DFT results

compound	space group	system	method	remark	result
barium strontium iron oxide Ba3SrFe2O9	P-3m1, no. 164	neutral Fe vacancy (VFe), 45-atom cell	r2SCAN+rVV10	not the ground state	net spin moment of the cell 20 μB; largest spin moment on one atom 2.414 μB
Ag3CuCo2Sn2	R-3m	Zn substituting for Cu, 1 in 4	DFT-HSE06	doubtful	spin polarisation near the Fermi level -7.20 %; net spin moment of the cell 15.59 μB; largest spin moment on one atom 2.004 μB